First-principles data

Formula	Space group	System	Theory	Remark	Result	experimental value
Cd4Sb2Se	I4/mmm, no. 139	fixed Cd4Sb2S cell	r²SCAN	-	density of states within about 0.2 eV of the Fermi energy 0.383 states/eV per atom	-
Sc2Au2Cd3	R-3m, no. 166	under biaxial strain of -1.2% in the (0001) plane	MS-B86bl	-	density of states within about 0.2 eV of the Fermi energy 0.412 states/eV per atom	-
Mg2HfSbO6	R3	-	r²SCAN+rVV10	doubtful: the average over energy may be far from the value at the Fermi level itself, and can even change the other way	density of states within about 0.2 eV of the Fermi energy 0.426 states/eV per atom	-
Ti3Al7	C2/m	-	PBEsol	-	density of states within about 0.2 eV of the Fermi energy 0.480 states/eV per atom	-
C2CuN2Se2	C2/m, no. 12	under 2 GPa pressure	LDA	doubtful	density of states within about 0.2 eV of the Fermi energy 0.306 states/eV per atom; maximum local spin moment 0.000 Bohr magnetons	-
EuAg2Si2	I4/mmm	+1.6% biaxial strain in the (110) plane	MS-PBEl	-	density of states within about 0.2 eV of the Fermi energy 1.255 states/eV per atom; spin polarization around the Fermi energy 78.26 %; maximum local spin moment 6.478 Bohr magnetons	-
Ta2IrAl5	C2/m	+2.4% uniaxial strain along [010]	r²SCAN	-	density of states within about 0.2 eV of the Fermi energy 0.499 states/eV per atom; strain energy E_s 6.097 meV per atom; stress along the uniaxial loading direction (positive for tension) 5.045 GPa	-
Ca2FeO3	Immm, no. 71	-	PBEsol	-	density of states within about 0.2 eV of the Fermi energy 0.499 states/eV per atom; spin polarization around the Fermi energy -77.69 %; maximum local spin moment 2.312 Bohr magnetons	-
Zr2TaTe6	C2/m	+3% shear strain between [100] and [010]	rev-vdW-DF2	-	density of states within about 0.2 eV of the Fermi energy 0.482 states/eV per atom; strain energy E_s 2.271 meV per atom; shearing stress (τ) 0.836 GPa	-
SnMoSe4	Cm, no. 8	under 2 GPa pressure	LDA	-	density of states within about 0.2 eV of the Fermi energy 0.370 states/eV per atom	-
Y4SeO2	R-3m	+1% biaxial strain in the (11-20) plane	r²SCAN+SOC	-	density of states within about 0.2 eV of the Fermi energy 0.434 states/eV per atom	-
Ba2IrPtS6	Fm-3m, no. 225	-	MS0	doubtful	density of states within about 0.2 eV of the Fermi energy 1.278 states/eV per atom	-
ordered Hf0.5Zr0.5Ni2Si2	Cmmm, no. 65	-	vdW-DF3-opt2	-	density of states within about 0.2 eV of the Fermi energy 0.584 states/eV per atom	-
Ca3Cd4In2	C2/m, no. 12	fixed Ca3Ag4In2 cell	r²SCAN	-	density of states within about 0.2 eV of the Fermi energy 0.372 states/eV per atom	-
In2S2Te	Immm	-	WC	-	density of states within about 0.2 eV of the Fermi energy 0.384 states/eV per atom	-
Sr2IrO4	I4/mmm	at 15 GPa	r²SCAN	-	density of states within about 0.2 eV of the Fermi energy 0.458 states/eV per atom	-
ordered ScP0.8Sb0.2	R-3m, no. 166	-	PBEsol	-	density of states within about 0.2 eV of the Fermi energy 0.212 states/eV per atom	-
ordered TaSi1.5Ge1.5C	R3m, no. 160	-	MS2	-	density of states within about 0.2 eV of the Fermi energy 0.577 states/eV per atom	-
Ag2CoNiAl4	P4mm	on the lattice of Ru2CoNiAl4	rVV10	-	density of states within about 0.2 eV of the Fermi energy 0.295 states/eV per atom; spin polarization around the Fermi energy -8.49 %; maximum local spin moment 0.622 Bohr magnetons	-
RbReF6	Fm-3m, no. 225	-	SCAN+rVV10	doubtful: the average over energy may be far from the value at the Fermi level itself, and can even change the other way	density of states within about 0.2 eV of the Fermi energy 1.030 states/eV per atom	-
In3Ag2Co2Sb3	P3m1, no. 156	uniaxial strain ∥ [1-100]: -1.2%	rev-vdW-DF2	-	density of states within about 0.2 eV of the Fermi energy 0.597 states/eV per atom; strain energy E_s 0.411 meV per atom; stress along the uniaxial loading direction (positive for tension) -0.623 GPa	-
W5Se2	I4/mmm, no. 139	-	rVV10	-	density of states within about 0.2 eV of the Fermi energy 0.561 states/eV per atom; Hill-averaged shear modulus G_H 41.65 GPa; E_VRH 110.3 GPa; C11 315.6 GPa; C12 76.40 GPa; C13 48.95 GPa	-
Ag7Al	Fm-3m, no. 225	-	PBEsol	-	density of states within about 0.2 eV of the Fermi energy 0.209 states/eV per atom	-
Mg2TiAu2Ga2	R-3m, no. 166	-	LDA	-	density of states within about 0.2 eV of the Fermi energy 0.535 states/eV per atom	-
CoCu3Al	I4mm, no. 107	-	PBEsol	-	density of states within about 0.2 eV of the Fermi energy 0.757 states/eV per atom; spin polarization around the Fermi energy -56.01 %; maximum local spin moment 1.311 Bohr magnetons	-
WC-type zirconium monotelluride	-	uniaxial strain ∥ [1-100]: -1.5%	PBEsol	-	density of states within about 0.2 eV of the Fermi energy 0.155 states/eV per atom; average electron speed at the Fermi level 3.134 10⁵ m/s; strain energy E_s 1.583 meV per atom; stress along the uniaxial loading direction (positive for tension) -1.504 GPa	-
trinickel tetrasulfide	R-3m, no. 166	-	LDA	-	density of states within about 0.2 eV of the Fermi energy 0.422 states/eV per atom	-
Ni5In3	Cmmm, no. 65	under biaxial strain of +0.8% in the (010) plane	r²SCAN	-	density of states within about 0.2 eV of the Fermi energy 0.567 states/eV per atom; strain energy E_s 1.025 meV per atom; average in-plane normal stress (+ tensile, − compressive) 1.516 GPa	-
Ni5FeCo4	P4/mmm, no. 123	-	rev-vdW-DF2+SOC	-	density of states within about 0.2 eV of the Fermi energy 1.386 states/eV per atom; maximum local spin moment 2.674 Bohr magnetons; largest single-atom μ_orb (magnitude) 0.107 Bohr magnetons	-
RuB	P-6m2	+0.8% uniaxial strain along [11-20]	HSE06	-	density of states within about 0.2 eV of the Fermi energy 0.192 states/eV per atom; average electron speed at the Fermi level 9.427 10⁵ m/s	-
neptunium monosulfide	Pm-3m, no. 221	-	PBEsol+SOC	-	density of states within about 0.2 eV of the Fermi energy 2.195 states/eV per atom; maximum local spin moment 3.810 Bohr magnetons; largest single-atom μ_orb (magnitude) 2.647 Bohr magnetons	NpS (NaCl type, Fm-3m): ordered moment 0.9 μB (for Np)
BaCo2Sn2	I4/mmm, no. 139	fixed BaCo2Ge2 cell	PBEsol	-	density of states within about 0.2 eV of the Fermi energy 0.499 states/eV per atom	-